crystal, symmetry, case, method, remark, result
SnAgBa, P6̄m2, -, SevenNet-0 (machine-learned potential), doubtful: it relaxed to a cell whose proportions differ from the given one's by over 8%, G_Hill 14.20 GPa; Young's modulus (Voigt–Reuss–Hill average) 37.31 GPa; C11 66.39 GPa; C12 34.94 GPa; C13 21.29 GPa; C33 35.53 GPa
Cu₄Mg₃S₅Se₂, R3m, -, r2SCAN meta-GGA, -, density of states N(E) averaged over approximately EF ± 0.4 eV 0.706 states/eV per atom
Bi₂RbCsS₄, C2, strained +1.2% in shear between [100] and [010], PET-OMat-S (machine-learned potential), without LO-TO splitting, highest Γ-point phonon frequency 298 cm^-1
ZnSn₃O₄, Amm2, (001) plane strained biaxially by -3%, HSE06+D3, -, calculated band gap 1.0 eV
ZnCa₃O₄, Cmmm, -, AM05, -, volume per atom 13 Å^3/atom
TlMgCsF₄, I4mm, -, G0W0+BSE, -, exciton binding energy (lowest direct state) 0.949 eV; EX (lowest bright state) 5.768 eV; RI at 589 nm (incl. excitons) 1.746
CoCaF₆, R3̄m, -, DFT (PBEsol), -, density of states N(E) averaged over approximately EF ± 0.2 eV 0.714 states/eV per atom; spin polarization near the Fermi level -99.97 %; maximum local spin moment 0.729 μ_B
ZrY₂P₃, I4/mmm, (001) plane strained biaxially by -1%, r2SCAN+SOC, -, density of states N(E) averaged over approximately EF ± 0.2 eV 0.249 states/eV per atom; energy relative to the unstrained structure 3.786 meV/atom; ⟨σ∥⟩ (tension positive) -2.916 GPa
Bi₂SnCdK₂, P3m1, -, PBEsol+D3(BJ), -, lowest zone-centre optic mode frequency (negative when imaginary) 22.12 cm^-1
TiPtSi, F-43m, +0.5% biaxial strain in the (001) plane, HSE06 hybrid DFT, -, calculated minimum direct energy gap 2.614 eV
CdPbSe₂, Pmc2₁, -, DFT (PBEsol), -, hole conductivity effective mass (directional harmonic mean) 0.553 m_0
Nb₂W₅Ta, I4/mmm, -, r2SCAN meta-GGA, -, volume per atom 17 Å^3/atom
Al₅GaAs₆, Pmm2, -, GLLB-SC, -, calculated band gap 2.5 eV
WTaCN, P6̄m2, -, WC, -, density of states N(E) averaged over approximately EF ± 0.2 eV 0.179 states/eV per atom
YCuBaSe₃, P2₁/m, -, DFT (PBEsol), -, mean Y-site bond distance (CN = 6) 2.839 Å
Y₄ZnMgO₈, F4̄3m, -, DFT (PBEsol), -, volume per atom 14 Å^3/atom